We ran PBE+D3(BJ) on a (0001) slab of hcp K (7.8-Å-thick slab) (remark: doubtful: it includes the strain energy of another functional's geometry) and found that its surface energy is 0.14 J/m2. In the lab, K (Im-3m) shows a mean surface energy of 0.12 J/m².
When a (111) slab of fluorite-type CoSi2 (18.4-Å-thick slab) is calculated with RPBE (remark: doubtful: it includes the strain energy of another functional's geometry), the surface energy is 1.32 J/m2.
We ran r²SCAN on a (100) slab of ZrO2 (space group C2/m) (19.0-Å-thick slab) and found that its surface energy is 1.01 J/m2. As measured, ZrO2 (monoclinic, P21/c) has a mean surface energy of 2.9 J/m² (surface enthalpy, hydrated surface, averaged over facets, calorimetry on nanoparticles).
When a (100) slab of matlockite-type BaFCl (space group P4/nmm) (10.9-Å-thick slab) is calculated with PBEsol, the surface energy is 0.47 J/m2.
We ran MACE-MPA-0 (machine-learned potential) on a (100) slab of D023 Al3Hf (3.9-Å-thick slab) and found that its surface energy is 1.58 J/m2.
We ran LDA on the (001) surface of ZrTiO4 (space group C2/m) (7.2 Å film) (remark: doubtful: it includes the strain energy of another functional's geometry) and found that its surface energy is 1.72 J/m2.
When a (110) slab of ZrNF (space group F-43m) (5.5-Å-thick slab) is calculated with PBE (remark: doubtful: it includes the strain energy of another functional's geometry), the surface energy is 0.96 J/m2.
We ran PBE on the (001) surface of Ba2HfO4 (space group I4/mmm) (20.4 Å film) and found that its surface energy is 0.50 J/m2.
We ran PBEsol on a (100) slab of NiPtGeSi (space group Pmn2_1) (5.2-Å-thick slab) and found that its surface energy is 1.61 J/m2.
When the (11-20) surface of NiTeSe (space group P3m1) (3.7 Å film) is calculated with r²SCAN, the surface energy is 0.38 J/m2.
When a (100) slab of TiO2-B (5.9-Å-thick slab) is calculated with Buckingham (force field), the surface energy is 1.13 J/m2. In experiments on TiO2 (rutile, P42/mnm), the mean surface energy is 2.2 J/m² (calorimetry).
We ran MACE-MPA-0 (machine-learned potential) on a (110) slab of NiPtRu2 (space group P4mm) (3.8-Å-thick slab) and found that its surface energy is 2.35 J/m2.
When a (001) slab of FeKCl3 (space group Pnma) (21.3-Å-thick slab) is calculated with PBEsol, the surface energy is 0.25 J/m2.
When a (100) slab of AlIn2Sb3 (space group I-4m2) (4.6-Å-thick slab) is calculated with MACE-MPA-0 (machine-learned potential), the surface energy is 0.37 J/m2.
When a (111) slab of bcc Cr (11.4-Å-thick slab) is calculated with PBEsol, the surface energy is 3.91 J/m2. As measured, Cr (Im-3m) has a mean surface energy of 2.3 J/m² (at the melting point).
When a (010) slab of NbTi2HfN4 (space group C2/m) (6.1-Å-thick slab) is calculated with r²SCAN+SOC (remark: doubtful: it includes the strain energy of another functional's geometry), the surface energy is 2.85 J/m2.
We ran LDA on a (001) slab of YN (space group Fm-3m) (9.6-Å-thick slab) and found that its surface energy is 1.24 J/m2.
When a (010) slab of Sn2CuPd (space group Pnnm) (14.1-Å-thick slab) is calculated with PET-OMat-S (machine-learned potential), the surface energy is 0.69 J/m2.
When the (001) surface of GeSiO4 (space group P-421m) (16.7 Å film) is calculated with PBE (remark: doubtful: it includes the strain energy of another functional's geometry), the surface energy is 2.27 J/m2.
We ran PET-OMat-S (machine-learned potential) on the (100) surface of TiCd (space group P4/nmm) (5.7 Å film) and found that its surface energy is 1.16 J/m2.
We ran PBE on a (001) slab of FeB (space group Cmcm) (8.8-Å-thick slab) and found that its surface energy is 3.05 J/m2.
When a (11-20) slab of K4SeTe (space group R-3m) (5.6-Å-thick slab) is calculated with PBEsol+D3(BJ) (remark: doubtful: it includes the strain energy of another functional's geometry), the surface energy is 0.34 J/m2.
We ran CHGNet 0.3.0 (machine-learned potential) on a (010) slab of Cd2CaC3N6 (space group C2/m) (5.3-Å-thick slab) and found that its surface energy is 0.24 J/m2.
We ran PBE on a (100) slab of FeNi3 (space group Pmmn) (8.1-Å-thick slab) and found that its surface energy is 2.00 J/m2.
When a (100) slab of GeSi2C2Sn (space group Imm2) (4.7-Å-thick slab) is calculated with SevenNet-l3i5 (machine-learned potential), the surface energy is 1.26 J/m2.
When the (10-10) surface of WAl5 (space group P6322) (8.5 Å film) is calculated with PET-MAD-S 1.6 (machine-learned potential), the surface energy is 2.21 J/m2.
When a (11-20) slab of MoWTa (space group P3m1) (6.8-Å-thick slab) is calculated with MACE-MPA-0 (machine-learned potential), the surface energy is 3.01 J/m2.
We ran r²SCAN on a (111) slab of fcc Ni (10.2-Å-thick slab) and found that its surface energy is 2.10 J/m2. In the lab, Ni (Fm-3m) shows a mean surface energy of 2.28 J/m².
We ran PBEsol on a (110) slab of γ-CuI (space group F-43m) (10.6-Å-thick slab) and found that its surface energy is 0.16 J/m2.
When a (111) slab of L12 AlZr3 (7.6-Å-thick slab) is calculated with PBE, the surface energy is 1.73 J/m2.
When the (10-10) surface of alpha-AlF3 (space group R-3c) (4.3 Å film) is calculated with PBEsol, the surface energy is 0.63 J/m2.
We ran PET-OMat-S (machine-learned potential) on a (100) slab of T′-CuLa2O4 (space group I4/mmm) (4.0-Å-thick slab) and found that its surface energy is 0.88 J/m2.